Calculated properties

At the r2SCAN+rVV10 on rev-vdW-DF2 geometries level, an ordered monolayer of the thiol C6HF5S (R-SH → RS* + H*, R = pentafluorophenyl, H* on a surface anion) on clean rutile TiO$_{2}$(110) slab (remark: not checked against measurements; sensitive to the slab's thickness; a small difference, which magnifies errors; at one density or more, not every molecule is bonded to the surface; at one density or more, protons moved, so the layer isn't quite the equation's product) shows a ΔE per added molecule (2.61 → 3.49 molecules/nm², ΔE < 0 favorable) of -0.9 eV. At the BEEF-vdW on rev-vdW-DF2 geometries level, an ordered monolayer of the sulfonic acid C10H5F17O3S (R-SO3H → RSO3* + H*, R = 1H,1H,2H,2H-perfluorodecyl, H* on a surface anion) on pristine m-ZrO$_{2}$(001) (remark: not checked against measurements; the surface may rebuild to a lower form; a small difference, which magnifies errors; at one density or more, includes a rearrangement of the surface) shows a ΔE per added molecule (1.86 → 2.48 molecules/nm², ΔE < 0 favorable) of -2.8 eV and a ΔE per added molecule (2.48 → 3.73 molecules/nm², ΔE < 0 favorable) of -2.8 eV. At the rev-vdW-DF2 level, an ordered monolayer of the phosphonic acid C4H11O3P (R-PO(OH)2 → RPO3* + H2, R = butyl) on clean copper (111) surface (remark: not checked against measurements; a small difference, which magnifies errors; at one density or more, the molecules pull a cation off the surface, and may etch it) shows a ΔE per added molecule (4.55 → 5.21 molecules/nm², ΔE < 0 favorable) of 0.7 eV. According to BEEF-vdW on rev-vdW-DF2 geometries, an ordered monolayer of the carboxylic acid C7H5F9O2 (R-COOH → RCOO* + H*, R = 1H,1H,2H,2H-perfluorohexyl, H* on a surface anion) on bare GaN(10$\bar{1}$0) surface (remark: not checked against measurements; a small difference, which magnifies errors) has a ΔE per added molecule (2.03 → 2.43 molecules/nm², ΔE < 0 favorable) of -3.4 eV and a ΔE per added molecule (2.43 → 3.04 molecules/nm², ΔE < 0 favorable) of -4.2 eV. At the BEEF-vdW on rev-vdW-DF2 geometries level, an ordered monolayer of the thiol C11H24OS (R-SH → RS* + ½ H2, R = 11-hydroxyundecyl) on clean platinum (111) surface (remark: not checked against measurements; a small difference, which magnifies errors) shows a ΔE per added molecule (3.75 → 4.28 molecules/nm², ΔE < 0 favorable) of -1.5 eV and a ΔE per added molecule (4.28 → 5.00 molecules/nm², ΔE < 0 favorable) of 0.0 eV. At the BEEF-vdW on rev-vdW-DF2 geometries level, an ordered monolayer of the carboxylic acid C3H6O2 (R-COOH → RCOO* + ½ H2, R = ethyl) on bare NiAl(110) (remark: not checked against measurements; a small difference, which magnifies errors) shows a ΔE per added molecule (3.46 → 4.33 molecules/nm², ΔE < 0 favorable) of -1.6 eV.